Computed values

As2O8SiSr, (100) slab, about 12 Å thick (on the ordered crystal's own axes), with Se for the outermost O
functional: GAM
work function Φ: 6.25 eV

(10-10) BiCaCu surface [P-62m], 12.4 Å film
functional: r2SCAN meta-GGA
work function Φ: 2.48 eV

(010) Ca2InZn3 surface [Cm], 9.1 Å film
functional: r2SCAN+D3(BJ)-ATM
work function Φ: 3.67 eV

(110) Ba5Mg surface [P4/mmm], 6.1 Å film
functional: r2SCAN meta-GGA
work function Φ: 2.31 eV

(001) NiRhY4 surface [C2/c], 5.0 Å film
functional: r2SCAN meta-GGA
work function Φ: 2.94 eV

NbPd, (101) slab, about 9 Å thick ({111} on the underlying cubic axes), with Ta for the outermost Nb
functional: WC
work function Φ: 4.88 eV

(110) SrTl surface [Pm-3m], 17.0 Å film
functional: rMS-RPBEl
work function Φ: 2.76 eV

Sc4ZrAg5 [P4/mmm], (101) surface, 9.9 Å film
functional: HSE06 hybrid DFT
work function Φ: 3.55 eV

(10-10) AuCu2Y4Zn surface [R-3m], 5.7 Å film
functional: r2SCAN meta-GGA
work function Φ: 3.25 eV

(001) AsPRh surface [P21], 13.7 Å film
functional: DFT (PBEsol)
work function Φ: 4.96 eV

NbTi, (110) slab, about 10 Å thick, with Ta for the outermost Nb
functional: DFT (PBEsol)
work function Φ: 4.91 eV

(11-20) N4Ta2TiW surface [P3m1], 4.3 Å film
functional: DFT (PBEsol)
work function Φ: 4.16 eV